Within DFT (r2SCAN), trigonal Hg3ZrS2F6 (space group P-3m1, #164) is found to have a nearest-neighbour Zr–F distance of 2.02 Å and a nearest-neighbour Hg–S distance of 2.39 Å.

Within DFT (r2SCAN), tetragonal BaHfOS2 (space group P4/mmm, #123) is found to have a nearest-neighbour Hf–O distance of 2.03 Å, a nearest-neighbour Hf–S distance of 2.56 Å and a nearest-neighbour Ba–S distance of 3.27 Å.

tetragonal MnNiCu2 (space group I4/mmm, #139) was studied in DFT (r2SCAN), where its shortest Cu–Cu distance equals 2.51 Å and its nearest-neighbour Mn–Ni distance equals 2.51 Å.

Within DFT (r2SCAN), orthorhombic YRuSi2 (space group Pnma, #62) is found to have a nearest-neighbour Ru–Si distance of 2.35 Å and a nearest-neighbour Y–Si distance of 2.96 Å.

orthorhombic TiSnTe3 (space group Pnma, #62) was studied in r²SCAN+rVV10, where its nearest-neighbour Ti–Te distance equals 2.74 Å and its nearest-neighbour Sn–Te distance equals 2.90 Å.

Within DFT (r2SCAN), monoclinic Na5Nb2F13 (space group C2/m, #12) is found to have a nearest-neighbour Nb–F distance of 2.01 Å and a nearest-neighbour Na–F distance of 2.28 Å.

monoclinic Pb2Zr3Se8 (space group C2/m, #12) was studied in r²SCAN+rVV10, where its nearest-neighbour Zr–Se distance equals 2.61 Å and its nearest-neighbour Pb–Se distance equals 3.01 Å.

SrNiSb (space group P-6m2) was studied in r²SCAN+rVV10, where its nearest-neighbour Ni–Sb distance equals 2.49 Å and its nearest-neighbour Sr–Ni distance equals 3.40 Å.

Within DFT (r2SCAN), rhombohedral Sc4Rh2CuIn (space group R-3m, #166) is found to have a nearest-neighbour Sc–Cu distance of 2.71 Å, a nearest-neighbour Sc–Rh distance of 2.77 Å and a nearest-neighbour Sc–In distance of 2.92 Å.

Within DFT (r2SCAN), MgSb2O2(PO4)2 (space group P1) is found to have a nearest-neighbour P–O distance of 1.50 Å, a nearest-neighbour Sb–O distance of 1.87 Å and a nearest-neighbour Mg–O distance of 1.95 Å.

Within DFT (r2SCAN), orthorhombic MnRh3 (space group Cmmm, #65) is found to have a nearest-neighbour Mn–Rh distance of 2.68 Å and a shortest Rh–Rh distance of 2.68 Å.

Within DFT (r2SCAN), tetragonal V3Mn2Ru (space group P4/mmm, #123) is found to have a nearest-neighbour V–Mn distance of 2.58 Å and a nearest-neighbour V–Ru distance of 2.60 Å.

Within DFT (r2SCAN), orthorhombic La3Pt5Si (space group Imma, #74) is found to have a nearest-neighbour Pt–Si distance of 2.47 Å and a nearest-neighbour La–Pt distance of 2.97 Å.

Within DFT (r2SCAN), TiIr2Zn (space group Fm-3m) is found to have a nearest-neighbour Ir–Zn distance of 2.63 Å and a nearest-neighbour Ti–Ir distance of 2.63 Å.

tetragonal Zr2FeIr9 (space group P4/mmm, #123) was studied in DFT (r2SCAN), where its nearest-neighbour Fe–Ir distance equals 2.69 Å, its shortest Ir–Ir distance equals 2.69 Å and its nearest-neighbour Zr–Ir distance equals 2.77 Å.

orthorhombic Ba2CeMnS5 (space group Cmc21, #36) was studied in r²SCAN+rVV10, where its nearest-neighbour Mn–S distance equals 2.32 Å, its nearest-neighbour Ce–S distance equals 2.64 Å and its nearest-neighbour Ba–S distance equals 3.07 Å.